Q: What does PET-OMat-S (machine-learned potential) give for VFeCoPt (#47)?
A: The Hill-averaged shear modulus GH is 118.2 GPa, the modulus of elasticity (Hill average) is 280.9 GPa, the VRH Poisson's ratio is 0.189, the polycrystalline P-wave velocity is 5.087 km s⁻¹, the polycrystalline transverse sound velocity is 3.151 km s⁻¹ and the θD from elastic constants is 444.7 K.

Task: estimate the EAM (force field) result for Co3Pt2Al3 (#166).
Answer: Hill-averaged shear modulus GH 22.26 GPa, modulus of elasticity (Hill average) 63.36 GPa, single-crystal elastic constant C11 220.2 GPa, single-crystal elastic constant C12 127.6 GPa, single-crystal elastic constant C13 94.68 GPa and single-crystal elastic constant C33 176.5 GPa

Task: estimate the PBEsol result for La2ZnPtO6 (#14).
Answer: Hill-averaged shear modulus GH 49.32 GPa, modulus of elasticity (Hill average) 134.6 GPa, VRH Poisson's ratio 0.365, polycrystalline P-wave velocity 5.236 km s⁻¹ and polycrystalline transverse sound velocity 2.416 km s⁻¹

Q: What does PET-OMat-S (machine-learned potential) give for Al3NbMo4 (#123)?
A: The Hill-averaged shear modulus GH is 67.62 GPa, the modulus of elasticity (Hill average) is 178.2 GPa, the single-crystal elastic constant C11 is 311.1 GPa, the single-crystal elastic constant C12 is 47.78 GPa, the single-crystal elastic constant C13 is 112.1 GPa and the single-crystal elastic constant C33 is 304.5 GPa.

Q: What does PET-MAD-S 1.6 (machine-learned potential) give for Pb6Mg4Se4TeS5 (#6)?
A: The Hill-averaged shear modulus GH is 25.26 GPa, the modulus of elasticity (Hill average) is 64.84 GPa, the VRH Poisson's ratio is 0.283, the polycrystalline P-wave velocity is 3.609 km s⁻¹, the polycrystalline transverse sound velocity is 1.985 km s⁻¹ and the θD from elastic constants is 224.7 K.

Task: estimate the PET-OMAD-S (machine-learned potential) result for Ba2AgPd3Al4 (#115).
Answer: Hill-averaged shear modulus GH 16.87 GPa, modulus of elasticity (Hill average) 46.89 GPa, single-crystal elastic constant C11 100.8 GPa, single-crystal elastic constant C12 46.24 GPa, single-crystal elastic constant C13 64.25 GPa and single-crystal elastic constant C33 88.61 GPa

Task: estimate the PET-OMat-S (machine-learned potential) result for Co2PtCu (#47).
Answer: Hill-averaged shear modulus GH 81.65 GPa, modulus of elasticity (Hill average) 213.4 GPa, VRH Poisson's ratio 0.307, polycrystalline P-wave velocity 4.837 km s⁻¹, polycrystalline transverse sound velocity 2.553 km s⁻¹ and θD from elastic constants 366.4 K

Q: What does PET-OMAD-S (machine-learned potential) give for Ga5P2As2Sb (#160)?
A: The Hill-averaged shear modulus GH is 35.91 GPa, the modulus of elasticity (Hill average) is 90.98 GPa, the single-crystal elastic constant C11 is 118.2 GPa, the single-crystal elastic constant C12 is 41.28 GPa, the single-crystal elastic constant C13 is 33.66 GPa and the single-crystal elastic constant C33 is 131.8 GPa.

Q: What does MACE-MPA-0 (machine-learned potential) give for Mn2RuAuSb2 (#115)?
A: The Hill-averaged shear modulus GH is 24.14 GPa, the modulus of elasticity (Hill average) is 66.24 GPa, the single-crystal elastic constant C11 is 123.2 GPa, the single-crystal elastic constant C12 is 66.17 GPa, the single-crystal elastic constant C13 is 73.36 GPa and the single-crystal elastic constant C33 is 105.0 GPa.

Q: What does SevenNet-l3i5 (machine-learned potential) give for SnRhF6 (R-3)?
A: The Hill-averaged shear modulus GH is 22.57 GPa, the modulus of elasticity (Hill average) is 56.67 GPa, the single-crystal elastic constant C11 is 62.00 GPa, the single-crystal elastic constant C12 is 11.28 GPa, the single-crystal elastic constant C13 is 36.19 GPa and the single-crystal elastic constant C33 is 73.93 GPa.

Task: estimate the r2SCAN result for K2AgAuSe2 (#187).
Answer: Hill-averaged shear modulus GH 16.51 GPa, modulus of elasticity (Hill average) 42.70 GPa, single-crystal elastic constant C11 86.38 GPa, single-crystal elastic constant C12 52.62 GPa, single-crystal elastic constant C13 13.38 GPa and single-crystal elastic constant C33 33.63 GPa

Q: What does Stillinger-Weber (force field) give for Zn5STe4 (#82)?
A: The Hill-averaged shear modulus GH is 26.72 GPa, the modulus of elasticity (Hill average) is 71.11 GPa, the single-crystal elastic constant C11 is 104.7 GPa, the single-crystal elastic constant C12 is 53.96 GPa, the single-crystal elastic constant C13 is 54.51 GPa and the single-crystal elastic constant C33 is 94.43 GPa.

Q: What does EAM (force field) give for Fe4Pt3Pd (#47)?
A: The Hill-averaged shear modulus GH is 57.31 GPa, the modulus of elasticity (Hill average) is 157.2 GPa, the VRH Poisson's ratio is 0.372, the polycrystalline P-wave velocity is 4.372 km s⁻¹, the polycrystalline transverse sound velocity is 1.974 km s⁻¹ and the θD from elastic constants is 282.5 K.

Task: estimate the PET-OMat-S (machine-learned potential) result for Ti4MoRu3 (P4/mmm).
Answer: Hill-averaged shear modulus GH 81.06 GPa, modulus of elasticity (Hill average) 214.0 GPa, single-crystal elastic constant C11 345.5 GPa, single-crystal elastic constant C12 132.3 GPa, single-crystal elastic constant C13 121.8 GPa and single-crystal elastic constant C33 340.0 GPa

Q: What does SevenNet-0 (machine-learned potential) give for Sc3Co4Cu (R-3m)?
A: The Hill-averaged shear modulus GH is 43.06 GPa, the modulus of elasticity (Hill average) is 119.1 GPa, the single-crystal elastic constant C11 is 237.4 GPa, the single-crystal elastic constant C12 is 150.9 GPa, the single-crystal elastic constant C13 is 133.8 GPa and the single-crystal elastic constant C33 is 217.6 GPa.

Task: estimate the PET-OMat-S (machine-learned potential) result for Zr2Ti2W3N7 (#160).
Answer: Hill-averaged shear modulus GH 102.6 GPa, modulus of elasticity (Hill average) 274.9 GPa, single-crystal elastic constant C11 396.8 GPa, single-crystal elastic constant C12 193.3 GPa, single-crystal elastic constant C13 254.1 GPa and single-crystal elastic constant C33 376.6 GPa